First-principles data

With SCAN, we obtain for Li2Sr2Mg2O5 [P-3m1] a mean atomic volume of 11.6 Å3/atom.
Calculations on LaCoInGa [Cmmm] with vdW-DF yield a mean atomic volume of 23.0 Å3/atom.
Calculations on BaSnHf2O6 [P4/mmm] with SevenNet-0 (machine-learned potential) yield a second-order elastic constant C44 of 66.95 GPa, a Poisson's ratio from the Hill-averaged bulk and shear moduli of 0.291, a longitudinal sound velocity vl (polycrystalline) of 5.873 km s⁻¹, a vt (polycrystal) of 3.191 km s⁻¹ and a Debye temperature from elastic constants of 434.2 K.
With DFT (PBEsol), we obtain for ordered Hf0.5Ti0.5NbO4 [Cmm2] (+3% [001] uniaxial strain) a mean atomic volume of 11.7 Å3/atom.